## Ni(CO)$_4$ on clean Cu(111), molecularly adsorbed at 1.14 per nm²
rev-vdW-DF2 results
shortest interfacial C-Cu bond, adsorbate C to substrate Cu: 1.97 Å